Simulation summary

- Zr2VRe (R-3m): HSEsol net spin moment 0.00 Bohr magnetons per atom
- Rh3NiGa2 (Cmmm, no. 65): PBEsol+SOC net spin moment 0.16 Bohr magnetons per atom
- Ti3Ga2 (R-3m, no. 166): PBEsol net spin moment 0.14 Bohr magnetons per atom
- TiAu3In2 (P4/mmm): r²SCAN net spin moment 0.16 Bohr magnetons per atom
- Zr2VIn3 (R-3m, no. 166), fixed Zr2VAl3 cell: r²SCAN net spin moment 0.23 Bohr magnetons per atom
- Co3Ag2Sn (C2/m, no. 12): PBEsol net spin moment 0.82 Bohr magnetons per atom
- spinel Ni2GeO4: PBEsol+SOC net spin moment 0.57 Bohr magnetons per atom
- MnSi2 (P6422), on the lattice of VSi2: LDA+SOC net spin moment 0.33 Bohr magnetons per atom
- SrRhO3 (Imma, no. 74): r2SCAN+D3(BJ)-ATM net spin moment 0.20 Bohr magnetons per atom
- HfMnCu3Zn (R3m, no. 160): HSE06 (remark: not the ground state) net spin moment 0.67 Bohr magnetons per atom
- ordered MgMnSn0.25Si0.5Ge0.25 (I4mm, no. 107): SCAN net spin moment 1.17 Bohr magnetons per atom
- Mo3TeS8 (R-3m, no. 166): rev-vdW-DF2 net spin moment 0.15 Bohr magnetons per atom